4H-SiC [P63mc], P on Si's site next to interstitial C, in its lowest form at each charge; HSE06 (remark: the spin is unsure; not checked against measurements); (+1/0) thermodynamic transition level above the valence band edge 1.48 eV; ∂(ε(+1/0) − E_VBM)/∂P -5 meV/GPa; shift per unit pressure of the (+1/0) trap depth measured from the conduction band edge, EC − ET 8 meV/GPa
beta-gallium oxide [C2/m], substitutional Nb impurity at the Ga site (NbGa), on the Ga site with 6 O neighbours at a mean 2.00 Å, net spin 0 μB at charge +2 and 1 μB at charge +1; HISS (remark: this method missed its lab check); (+2/+1) thermodynamic transition level above the valence band edge 3.48 eV; (+2/+1) thermodynamic transition level below the conduction band edge 1.91 eV
alpha-alumina, Al vacancy complexed with a substitutional Hf impurity at the Al site (VAl–HfAl), in its lowest form at each charge; HSE06 (remark: not checked against measurements); (−1/−2) thermodynamic transition level above the valence band edge 1.60 eV; ∂(ε(-1/-2) − E_VBM)/∂P 5 meV/GPa; shift per unit pressure of the (-1/-2) trap depth measured from the conduction band edge, EC − ET 46 meV/GPa
monoclinic hafnium oxide [P21/c], substitutional Y impurity at the Hf site complexed with a substitutional C impurity at the O site (YHf–CO), in its lowest form at each charge; HSE06 (remark: not checked against measurements); (+2/0) thermodynamic transition level above the valence band edge 3.11 eV; ∂(ε(+2/0) − E_VBM)/∂P 14 meV/GPa; shift per unit pressure of the (+2/0) trap depth measured from the conduction band edge, EC − ET -14 meV/GPa
monoclinic ZrO2 [P21/c], Ga on Zr's site, net spin 1 μB at charge 0 and 0 μB at charge -1; HSE06 (remark: the same atoms are lower as another defect); (0/−1) thermodynamic transition level above the valence band edge 0.82 eV; (0/−1) thermodynamic transition level below the conduction band edge 4.47 eV